DFT results

Li2PbGeSe2S2 (Fmm2, No. 42) was studied in rSCAN (remark: doubtful: it includes the strain energy of another functional's geometry), where its excess enthalpy over a mechanical mixture of I-42m Li2PbGeSe4 and I-42m Li2PbGeS4 equals 5.445 meV atom⁻¹.

Within DFT (PBEsol), the barium strontium sulfide Ba2SrS3 (Immm, No. 71) (remark: without LO-TO splitting) is found to have a highest Γ-point phonon frequency of 212 cm⁻¹.

the Nb-Pd compound Nb2Pd (C2/m, No. 12) was studied in hybrid DFT (HSE06), where its calculated E_gap equals 0.00 eV.

Bi3AsS2Se4 (Cm) was studied in MACE-MPA-0+D3(BJ) (machine-learned potential) (remark: without LO-TO splitting), where its highest Γ-point phonon frequency equals 254 cm⁻¹.